Calculated properties

When B on O's site in B-Nb2O5 (C2/c) (on the 8f site with 2 Nb neighbours at a mean 1.94 Å, with the pure elements as reservoirs) is calculated with r2SCAN with HSE06 band edges (remark: a lower state may be missing; an unsure finite-size correction; not checked against measurements), the defect formation energy at mid-gap is -2.46 eV and the favoured charge state with the Fermi energy at the middle of the band gap is 5 e.

We ran LAK + Landauer transport on the Ti-terminated C49 TiSi2(010) / 8 Cl atoms per nm² / Si2-terminated C49 TiSi2(010) junction (listed from the bottom up, close-packed rows parallel) (remark: the same calculation in r2SCAN missed its lab check on sharp joins of pure metals; an idealized interface; may not be converged) and found that its resistance-area product is 171 fΩ m², its mean electron reflectance is 97.3 % and its Landauer–Büttiker conductance per unit area is 0.005688 ×10¹⁵ S/m².

When a C atom (bonded to 3 H and Ga, and to Hf of the surface) of intact adsorbed GaMe3 on clean (001)-oriented monoclinic HfO2 surface (coverage 0.95 per nm²) is calculated with PBEsol ΔSCF on r2SCAN+rVV10 geometries (remark: its lab check passed, but had no case like this; the surface is metastable, as it has a lower form), the C 1s BE (vs. E_vac of the adsorbate-free surface, one-point calibration to experiment) is 289.05 eV.

We ran optB88-vdW//rev-vdW-DF2 on the reaction SiH3Cl* → SiH2Cl* + H* on Si-terminated CoSi2(111) precovered with 3.6 CO per nm² (1.12 nm² cell) (remark: not checked against measurements) and found that its ΔrE for separately adsorbed species is -0.32 eV.

When the band of the torsion of OH bonded to Si (one mode per cell) at the reacting site before the step O-HfCl3* + tBuOH → O-HfCl2(OtBu)* + HCl (earlier: HfCl4 binds at O-H and loses Cl as HCl) on α-cristobalite SiO2(101) slab bearing 4.9 single silanols (≡Si-OH) per square nanometer of surface (1.6 nm² cell) is calculated with PBEsol (remark: such values missed their lab check in r2SCAN+rVV10), the band position (harmonic approximation) is 529 cm^-1.

We ran r2SCAN on HSE06 geometries on a N_{O}-Cu_{i} pair in α-alumina (charge +2, spin 1, about C1 symmetry, nucleus: Cu with 5 O at 1.93 to 2.01 Å, 1 N at 1.94 Å and 2 Al at 2.26 to 2.28 Å, part of the defect and with the most spin) (remark: transition-metal guests' couplings missed their lab check; the orbital term is left out, and may be large) and found that its axial hyperfine parameter b of copper-63 (A∥ = a_iso + 2b) is -31.0 MHz.

We ran LDA on a parallel bilayer of CaI2 in AbC AbC stacking (sites lettered from the bottom, anions in capitals) (remark: not checked against measurements) and found that its VBM relative to the vacuum level above is -6.695 eV and its E_CBM − E_vac (top side) is -3.280 eV.

When a Ga_{Zr}-Si_{Zr} pair in baddeleyite (zirconia) (charge -1, C1 symmetry, local vibrational mode: the 3rd highest of 3) is calculated with PBEsol at r2SCAN's lattice (remark: its lab check passed, but had no case like this; may lie within the host's longitudinal optical band), the harmonic wavenumber ν̃ is 817 cm^-1.

We ran RPBE on chromium disilicide (CrSi2) (P6222, hexagonal) (C40 structure) and found that its a is 4.428 Å and its unit cell dimension c is 6.392 Å. In experiments on it, a = 4.428, c = 6.369 Å (hexagonal CrSi2 type, 300 K).

When an ordered monolayer of the sulfonic acid C10H5F17O3S (R-SO3H → RSO3* + ½ H2, R = 1H,1H,2H,2H-perfluorodecyl) on bare RuAl(110) (2.66 molecules per nm², 1 per cell) is calculated with optB88-vdW on rev-vdW-DF2 geometries (remark: this kind of calculation missed its lab check; r2SCAN+rVV10's magnetism here may be an artefact; such changes were mostly too negative; noisy by about 0.05 eV), the Φ_coated − Φ_uncoated is -0.36 eV.

When an O atom (bonded to 2 In and 2 Ga at 1.89 to 2.39 Å) in a-In-Ga-O (cation ratio In:Ga = 1:2) (defect-free, quenched sample 5) is calculated with r2SCAN with semicore states (remark: such values missed their lab check; a learned potential made the glass), the ¹⁷O quadrupolar coupling constant C_Q is -2.24 MHz.

When MgZnO2 (Pmc21) with 6.25% of the Zn sites occupied by Mo (1.3×10²¹ cm⁻³) (ordered alloy, periodic array of neutral dopants, at the undoped r2SCAN lattice, site symmetry 1, no spin-orbit coupling) is calculated with LAK on r2SCAN geometries (remark: not checked against measurements; another form is close in energy, and other methods may prefer it; its carriers are neither clearly free nor bound), the calculated centre of the second-lowest majority-spin Mo d defect level in the gap relative to the valence-band edge is 2.80 eV, the calculated bottom of the second-lowest majority-spin Mo d level in the gap (above the valence band edge) is 2.43 eV, the calculated top of the second-lowest majority-spin Mo d level in the gap (above the valence band edge) is 2.92 eV, the occupation of the second-lowest Mo d gap level in the majority-spin channel is 98 % and the share on Mo of the second-lowest majority-spin Mo d level in the gap is 65 %.

When Si3H8(ads) → SiH3SiHSiH3(ads) + H(ads) on Mo3Si(110) (Si termination, O precoverage 17.0 nm⁻²) (1.35 nm² cell) is calculated with harmonic transition-state theory on optB88-vdW//rev-vdW-DF2 (remark: the same calculation in rev-vdW-DF2 missed its lab check on clean surfaces' barriers; the surface itself rearranges; the layer rearranges into a lower form than its reference; an adsorbed state may be short-lived; it may split as it lands; the layer has a lower arrangement that the search missed; the saddle has no imaginary mode on a rigid slab; counts from the reactant's rearranged layer; the top may be too high, as its layer is in a higher form than the reactant's; the search may have missed a lower arrangement of the layer; may include a further rebuilding of the surface; may be too fast, as any rise to the separated fragments isn't counted), the 200 °C forward rate constant, log10(k/s⁻¹) is -3.2, the 300 °C forward rate constant, log10(k/s⁻¹) is -0.5 and the 400 °C forward rate constant, log10(k/s⁻¹) is 1.4.

We ran HSE06 on the point defect B_{N} in h-boron nitride (at the measured lattice, charge +1, spin 1/2, about C1 symmetry, nucleus: N with 3 B at 1.44 to 1.47 Å, 2.81 Å from the atom with the most spin) (remark: the state is in doubt) and found that its ¹⁴N Fermi contact hyperfine constant is 9.02 MHz, its ¹⁴N anisotropic hyperfine constant b (A∥ = a + 2b) is 2.47 MHz, its ¹⁴N nuclear quadrupole coupling constant is -0.46 MHz, its η is 0.71, its site spin magnetisation (Voronoi-cell integration) is 0.036 electrons and its s-projected spin magnetization within the atom's PAW sphere is 0.003 electrons.

We ran LAK on r2SCAN geometries on an O atom (bonded to 4 In at 2.16 to 2.26 Å) in amorphous In-Ga-Zn-O (In:Ga:Zn = 2:1:2) (defect-free, quenched sample 5) (remark: such values missed their lab check; a learned potential made the glass; the sign means little, as η is near 1) and found that its ¹⁷O quadrupolar coupling constant C_Q is -2.51 MHz.

We ran PBEsol on Ta diffusion along the Σ5 (210)[001] symmetric tilt grain boundary in fcc Ir (remark: the same calculation in r2SCAN missed its lab check) and found that its Q = E_f + Em along [001] (E_f = 0 if no defect must form) is 3.17 eV, its Q = E_f + Em along [1-20] (E_f = 0 if no defect must form) is 3.23 eV, its change in diffusion activation energy from bulk to boundary (direction of lowest activation energy) is -1.56 eV and its effective boundary activation energy with segregation, Qgb + E_seg, minus the bulk activation energy (lowest-Q direction) is -1.74 eV.

When MgZnO2 (Pmc21) with 6.25% of the Zn sites occupied by Si (1.3×10²¹ cm⁻³) (ordered alloy, periodic array of neutral dopants, at the undoped r2SCAN lattice, no spin-orbit coupling) is calculated with r2SCAN (remark: not checked against measurements), the EV(doped) − EV(undoped) with the host cores aligned is -0.023 eV, the valence-band-edge spectral weight after doping is 84 %, the silicon character of the valence band edge is 0.0 %, the EC(doped) − EC(undoped) with the host cores aligned is -0.146 eV, the retained spectral weight at the conduction band minimum (CBM) is 98 % and the fraction of the conduction band edge state on silicon is 1.2 %.

We ran r2SCAN + one-dimensional multiphonon theory with HSE06 coupling on Mg on Hf's site next to interstitial H in HfZrO4 (Pc) (net spin 1 μB at charge -2 and 0 μB at charge -3) (remark: one charge is never the lowest (negative U); the pair isn't bound at some charges; one vibration describes it poorly; the host also self-traps holes; from an extrapolated curve; other routes probably dominate; such values missed their lab check badly, and real capture can be far faster) and found that its hole-capture cross section of the -3 charge state at 300 K, direct multiphonon process is 8.9e-15 cm².

When an In atom (bonded to 6 O; 3.57 Å from the defect) at an O vacancy (charge +2; the missing O was bonded to 2 Ga and 1 Zn; nearest metals Ga at 1.9 Å, Zn at 2.1 Å, Ga at 2.6 Å, Ga at 3.2 Å and Zn at 3.3 Å) in amorphous In-Ga-Zn-O (In:Ga:Zn = 1:3:2) is calculated with r2SCAN (remark: such values missed their lab check, which had only other elements; a learned potential made the glass), the quadrupole coupling constant C_Q of ¹¹⁵In is 155 MHz and the quadrupole asymmetry parameter η is 0.71.

We ran LAK with a full core hole on r2SCAN geometries on an O atom (neighbours Ga at 1.79 Å (which has 4 O), In at 2.11 Å (5 O), In at 2.12 Å (6 O)) in amorphous In-Ga oxide (In:Ga = 1:1) (defect-free, quenched sample 5, 1 eV broadening, energy scale calibrated to ZnO's measured peak) (remark: such values missed their lab check; a learned potential made the glass) and found that its oxygen K-edge XAS onset (0.25 Mb cross-section threshold) is 531.90 eV, its O K-edge absorption centroid position in the 528–548 eV window is 538.43 eV, its O K-edge XAS peak position (1st of 4 peaks) is 533.6 eV, its O K-edge absorption peak energy (2nd of 4 peaks) is 536.8 eV, its O K-edge absorption peak energy (3rd of 4 peaks) is 538.5 eV and its X-ray absorption peak energy Ep (O K edge, 4th of 4 peaks) is 541.4 eV.

We ran r2SCAN on the nearest metal to an H on metal at an O vacancy holding one H (charge -1; with two electrons trapped on metals) in a-In-Zn-O (cation ratio In:Zn = 2:1) (remark: such values missed their lab check, which had only other elements; a learned potential made the glass; most sites may ionize in a larger cell; some sites aren't minima in HSE06; some sites include a lasting rearrangement of the glass; most sites are probably less stable than at charge +1) and found that its mean magnitude of the ¹¹⁵In quadrupolar coupling constant C_Q over 12 sites where that atom is In is 260 MHz, its unsigned quadrupolar coupling C_Q of the ¹¹⁵In nucleus, lowest value among 12 sites where the species is In is 94 MHz, its ¹¹⁵In C_Q magnitude (max. of 12 In sites) is 438 MHz, its ¹¹⁵In NQCC (C_Q) magnitude scatter (1σ, N = 12 In sites) is 111 MHz, its mean ¹¹⁵In abs(C_Q), 7 sites bonded to 4 O and 1 H is 259 MHz and its mean ¹¹⁵In abs(C_Q), 4 sites bonded to 5 O and 1 H is 243 MHz.

We ran r2SCAN+rVV10 on the band of the rock of CH3 bonded to Si (the 3rd highest in wavenumber of 3 such; one mode per cell) at the reacting site after the step SiMe3(NMe2) → SiMe3* + NMe2* on clean silicon (100) surface with p(2×2) dimer buckling (1.2 nm² cell) (remark: the product may have lower forms) and found that its band position (harmonic approximation) is 676 cm^-1 and its harmonic freq. (deuterated, H → D) is 508 cm^-1.

We ran r2SCAN+rVV10 on zincblende Al0.75Sc0.25N with 4.17% of the anion sites occupied by As (stress-free, one quasi-random Al36Sc12N46As2 cell) (remark: not checked against measurements) and found that its energy referenced to the wurtzite polymorph is 106.8 meV per formula unit.

We ran PBEsol on HSE06 geometries on a Vac_{O}-H_{i} pair in zircon-type ZrSiO4 (charge 0, spin 1/2, about Cs symmetry, nucleus: Zr with 7 O at 2.14 to 2.29 Å, with the most spin) (remark: hardly checked against measurements for such a metal; this charge is never the stable one; much of the isotropic part may be the PAW potential's error; the isotropic part is numerically unsure by about 3 MHz; the orbital term is left out, and may be large; the isotropic part lacks core polarization) and found that its a_iso(⁹¹Zr) is 28.3 MHz.